Compound; Symmetry; System; Method; Result; experimental value
α-molybdic oxide; -; spin polarization neglected; r²SCAN+rVV10; "mass density 4.83 g/cm3; atomization energy per atom 5.71 eV per atom"; "MoO3 (Pnma): density 4.69 g/cm³ (298 K); MoO3 (rhombic, Pnma): cohesive energy 5.5367 eV per atom (0 K)"
CrIr2; Immm; -; r2SCAN; "mass density 17.57 g/cm3; decomposition energy (negative if stable) 106 meV per atom; atomization energy per atom 6.03 eV per atom; DOS at the Fermi level 0.87 per eV per atom"; -
Mn2AlSi; I4/mmm, tetragonal; -; r2SCAN; "mass density 5.32 g/cm3; decomposition energy (negative if stable) 33 meV per atom; atomization energy per atom 3.99 eV per atom; DOS at the Fermi level 0.62 per eV per atom"; -
PbSn3Mo4O16; Pm, monoclinic; -; r2SCAN; "mass density 4.73 g/cm3; decomposition energy (negative if stable) 92 meV per atom; atomization energy per atom 5.25 eV per atom"; -
Zn27Se26; F-43m, cubic; -; r2SCAN; "mass density 5.27 g/cm3; decomposition energy (negative if stable) 46 meV per atom; atomization energy per atom 2.78 eV per atom"; -
CdZnInAlAs2S2; P2_1, monoclinic; -; r2SCAN; "mass density 4.65 g/cm3; decomposition energy (negative if stable) 33 meV per atom; atomization energy per atom 3.21 eV per atom"; -
Mn3Ni5; Cmmm, orthorhombic; -; r2SCAN; "mass density 8.28 g/cm3; decomposition energy (negative if stable) 29 meV per atom; atomization energy per atom 4.34 eV per atom; DOS at the Fermi level 0.62 per eV per atom"; -
Sc2SiSb; Cmcm, orthorhombic; -; r2SCAN; "mass density 4.59 g/cm3; decomposition energy (negative if stable) 96 meV per atom; atomization energy per atom 4.72 eV per atom; DOS at the Fermi level 0.30 per eV per atom"; -
KSc3Zr2N6; P-3m1, trigonal; -; r2SCAN; "mass density 4.77 g/cm3; decomposition energy (negative if stable) 4 meV per atom; atomization energy per atom 6.27 eV per atom"; -
Y7MoSi8O28; P1, triclinic; -; HSEsol; "mass density 4.25 g/cm3; decomposition energy (negative if stable) 35 meV per atom"; -
Na2RuNbO6; I2_12_12_1, orthorhombic; -; r2SCAN; "mass density 4.13 g/cm3; atomization energy per atom 5.16 eV per atom"; -
LiSiB; Pnma, orthorhombic; -; r2SCAN; "mass density 2.39 g/cm3; decomposition energy (negative if stable) 122 meV per atom; atomization energy per atom 4.24 eV per atom"; -
YRh5; P6/mmm, hexagonal; -; r2SCAN; "mass density 10.04 g/cm3; decomposition energy (negative if stable) 79 meV per atom; atomization energy per atom 5.52 eV per atom; DOS at the Fermi level 1.17 per eV per atom"; -
Zr19Te21; P31m, trigonal; -; r2SCAN; "mass density 7.23 g/cm3; decomposition energy (negative if stable) 27 meV per atom; atomization energy per atom 4.92 eV per atom; DOS at the Fermi level 0.29 per eV per atom"; -
BiInTe; Pnma; -; r²SCAN+rVV10; "mass density 7.23 g/cm3; decomposition energy (negative if stable) -13 meV per atom; atomization energy per atom 2.87 eV per atom"; -
Li2YBiTe; P-3m1, trigonal; -; r²SCAN+D4; mass density 5.54 g/cm3; -
Co2NbAl; I4/mmm, tetragonal; -; r2SCAN; "mass density 7.54 g/cm3; decomposition energy (negative if stable) 60 meV per atom; atomization energy per atom 5.25 eV per atom; DOS at the Fermi level 0.34 per eV per atom"; -
Sc2Zr3C3O3; P2_1/m, monoclinic; -; r2SCAN; "mass density 5.50 g/cm3; decomposition energy (negative if stable) 154 meV per atom; atomization energy per atom 7.27 eV per atom; DOS at the Fermi level 0.06 per eV per atom"; -
GaAsO3; C2/c, monoclinic; -; r²SCAN+rVV10; "mass density 5.13 g/cm3; decomposition energy (negative if stable) 77 meV per atom; atomization energy per atom 4.57 eV per atom"; -
AlTi4N3; P6_3/mmc, hexagonal; -; r2SCAN; "mass density 4.81 g/cm3; decomposition energy (negative if stable) -23 meV per atom; atomization energy per atom 6.23 eV per atom; DOS at the Fermi level 0.15 per eV per atom"; density 4.76 g/cm³
Ag8In3; C2/m, monoclinic; -; r2SCAN; "mass density 9.86 g/cm3; decomposition energy (negative if stable) 9 meV per atom; atomization energy per atom 2.79 eV per atom; DOS at the Fermi level 0.27 per eV per atom"; -
Y4Hf5N10; R-3m, rhombohedral; -; PBEsol; "mass density 9.13 g/cm3; decomposition energy (negative if stable) 100 meV per atom; DOS at the Fermi level 0.13 per eV per atom"; -
LiSm2FeO6; P21/c; -; r²SCAN+U; "mass density 6.97 g/cm3; decomposition energy (negative if stable) -8 meV per atom"; -
CoPt; Cmcm, orthorhombic; -; r2SCAN; "mass density 15.83 g/cm3; decomposition energy (negative if stable) 26 meV per atom; atomization energy per atom 5.32 eV per atom; DOS at the Fermi level 0.61 per eV per atom"; CoPt (P4/mmm): density 15.5 g/cm³ (equiatomic permanent-magnet alloy)